Calculated properties

Q: What does one-shot HSE06 on r2SCAN+rVV10 orbitals and geometries give for a substrate-free Hf0.5Zr0.5O2 film 2 cation layers thick, cut parallel to the (-111) plane of the monoclinic P21/c crystal (Hf and Zr in alternate planes, with 4 H2O taken up on each face per 44 Å² cell) (remark: this method missed its lab check; some molecules are loosely bound and turn easily; sensitive to the arrangement of H; the k-mesh can miss a band edge)?
A: The depth of the bulk valence band maximum below the average of the two surface vacuum levels is 6.18 eV.

Task: estimate the one-shot HSE06 on r2SCAN+rVV10 orbitals and geometries result for a freestanding (011)-oriented antipolar Pbca HfO2 thin film with a thickness of 12 cation layers (indexed on a 10.0 × 5.2 × 5.0 Å cell, bare) (remark: this method missed its lab check; the k-mesh can miss a band edge).
Answer: depth of the bulk valence band maximum below the average of the two surface vacuum levels 7.71 eV

Q: What does one-shot HSE06 on r2SCAN+rVV10 orbitals and geometries give for a freestanding (100)-oriented antipolar Pbca ZrO2 thin film with a thickness of 6 cation layers (indexed on a 10.1 × 5.3 × 5.1 Å cell, with 1 HF taken up on each face per 27 Å² cell) (remark: not checked against measurements; sensitive to the arrangement of H; the k-mesh can miss a band edge)?
A: The E_vac − E_VBM averaged over both surfaces is 8.96 eV, the EA (average of both surfaces) is 3.42 eV and the calculated energy band gap (counting any surface states) is 5.55 eV.